First-principles data

compound, symmetry, case, theory, remark, isotropic hyperfine interaction with the ²⁹Si nucleus [MHz], ²⁹Si anisotropic hyperfine parameter b (with A∥ = a + 2b) [MHz]
4H-SiC, P63mc, "As on Si's site next to Sc on Si's site, 4H polytype, charge +1, spin 1/2, on the hexagonal site of Si and the quasi-cubic site of Si, about Cs symmetry, nucleus: Si with 4 C at 1.86 to 1.90 Å, 1.88 Å from the atom with the most spin", r²SCAN on HSE06 geometries, the isotropic part lacks core polarization, 25.9, 0.41
gallium nitride, -, "(Mn(Ga) + Si(Ga)) complex, charge +1, spin 2, about Cs symmetry, nucleus: Si with 4 N at 1.75 to 1.79 Å, part of the defect, 3.2 Å from the atom with the most spin", r²SCAN on HSE06 geometries, the isotropic part lacks core polarization, -3.37, -0.44
zinc-blende SiGe, F-43m, "Sn on Ge's site next to a vacancy of Si, an ordered alloy, charge 0, spin 1, about C3v symmetry, nucleus: Si with 4 Ge at 2.40 Å, 6.09 Å from the atom with the most spin, mean of 6 alike", PBEsol on HSE06 geometries, the ground state is unsure; probably depends on the cell's size; the isotropic part lacks core polarization, -2.76, -0.82
diamond cubic Si, Fd-3m, "Te on Si's site next to interstitial F, charge 0, spin 1/2, about C3v symmetry, nucleus: Si with 4 Si at 2.35 to 2.36 Å, 5.79 Å from the atom with the most spin, mean of 6 alike", PBEsol on HSE06 geometries, the cell is far too small for this state; sensitive to the k-mesh; the isotropic part lacks core polarization, -18.3, -0.27
beta-silicon nitride, -, "Hg(Si) center, charge +1, spin 3/2, about C1 symmetry, nucleus: Si with 4 N at 1.71 to 1.75 Å, 4.2 Å from the atom with the most spin, mean of 2 alike", DD-PBE0 on HSE06 geometries, the ground state is unsure; the isotropic part lacks core polarization, 8.79, 0.15
HfO2, Pca21, "Mg on Hf's site next to Si on Hf's site, charge -3, spin 1/2, about C1 symmetry, nucleus: Si with 3 O at 1.67 to 1.70 Å, part of the defect and with the most spin", r²SCAN on HSE06 geometries, the electron may be partly the host's own; the isotropic part lacks core polarization, -1601, -59.7
sinoite (disilicon dinitride oxide), -, "Cr(Si) center, charge -2, spin 2, about C1 symmetry, nucleus: Si with 1 O at 1.65 Å and 3 N at 1.65 to 1.76 Å, 3.22 Å from the atom with the most spin", DD-PBE0 on HSE06 geometries, the isotropic part lacks core polarization, -5.84, -0.54
α-quartz silica, -, "(Ge(Si) + Naᵢ) complex, charge 0, spin 1/2, about C1 symmetry, nucleus: Si with 4 O at 1.60 to 1.63 Å, 3.06 Å from the atom with the most spin", HSE06, this charge is never the stable one; the isotropic part lacks core polarization, 7.03, -0.73